First-principles data

We ran r2SCAN on Ge₄N₃Sc₁₀ (I4/mmm, no. 139) and found that its reflectance trough wavelength is 670 nm and its dip reflectivity R_dip is 32 %.
When AsC₂S₃Y₆ (C2/m, no. 12) is calculated with r2SCAN, the reflectance trough wavelength is 400 nm and the dip reflectivity R_dip is 24 %.
We ran r2SCAN on AsGeLa₂Pt₂ (P-6m2, no. 187) and found that its reflectance trough wavelength is 530 nm and its dip reflectivity R_dip is 31 %.
We ran r2SCAN on MgPt₄Si₃Y₂ (P-4m2, no. 115) and found that its reflectance trough wavelength is 410 nm and its dip reflectivity R_dip is 33 %.
When IrSnY (P-62m, no. 189) is calculated with r2SCAN, the reflectance trough wavelength is 630 nm and the dip reflectivity R_dip is 41 %.
When CaAgSb2 (P4/nmm) is calculated with r2SCAN+rVV10, the reflectance trough wavelength is 470 nm and the dip reflectivity R_dip is 22 %.
When AgHf₂Mo (P4/mmm, no. 123) is calculated with r2SCAN, the reflectance trough wavelength is 510 nm and the dip reflectivity R_dip is 41 %.
We ran r2SCAN on ScZr2P3 (Pnma) and found that its reflectance trough wavelength is 630 nm and its dip reflectivity R_dip is 32 %.
When Sb₂SnZr₆ (P-62m, no. 189) is calculated with r2SCAN, the reflectance trough wavelength is 470 nm and the dip reflectivity R_dip is 34 %.
We ran r2SCAN on CaScZr2N4 (Imma) and found that its reflectance trough wavelength is 670 nm and its dip reflectivity R_dip is 2 %.
We ran r2SCAN on Ge₂MgRu (Cmcm, no. 63) and found that its reflectance trough wavelength is 470 nm and its dip reflectivity R_dip is 46 %.
When AlSc₇ (Fm-3m, no. 225) is calculated with r2SCAN, the reflectance trough wavelength is 460 nm and the dip reflectivity R_dip is 41 %.
We ran r2SCAN on Ni₄RhTi (F-43m, no. 216) and found that its reflectance trough wavelength is 470 nm and its dip reflectivity R_dip is 62 %.
When Co₂Ge₂MgY (P-3m1, no. 164) is calculated with r2SCAN, the reflectance trough wavelength is 400 nm and the dip reflectivity R_dip is 31 %.
We ran r2SCAN on CoLa₃Sr (Cmmm, no. 65) and found that its reflectance trough wavelength is 670 nm and its dip reflectivity R_dip is 55 %.
When AgBi₂Y (P4/nmm, no. 129) is calculated with r2SCAN+rVV10, the reflectance trough wavelength is 530 nm and the dip reflectivity R_dip is 52 %.
We ran r2SCAN on Ba₄PdSi₃ (Pmm2, no. 25) and found that its reflectance trough wavelength is 480 nm and its dip reflectivity R_dip is 39 %.
When BiTi₃ (Pm-3n, no. 223) is calculated with r2SCAN, the reflectance trough wavelength is 410 nm and the dip reflectivity R_dip is 41 %.
When ordered RuGa₀.₅Al₀.₅ (P4/mmm, no. 123) is calculated with r2SCAN, the reflectance trough wavelength is 570 nm and the dip reflectivity R_dip is 22 %.
We ran r2SCAN+rVV10 on samarium tritelluride (Cmcm, no. 63) and found that its reflectance trough wavelength is 480 nm and its dip reflectivity R_dip is 27 %.
When Ir₄Sc₁₁ (Fm-3m, no. 225) is calculated with r2SCAN, the reflectance trough wavelength is 740 nm and the dip reflectivity R_dip is 42 %.
When Fe₃Ge₂Sc (P6/mmm, no. 191) is calculated with r2SCAN, the reflectance trough wavelength is 400 nm and the dip reflectivity R_dip is 43 %.
When AsLaPd₂Sn (P4/nmm, no. 129) is calculated with r2SCAN, the reflectance trough wavelength is 400 nm and the dip reflectivity R_dip is 37 %.
We ran r2SCAN on NpOsPN (P4/nmm) and found that its reflectance trough wavelength is 460 nm and its dip reflectivity R_dip is 35 %.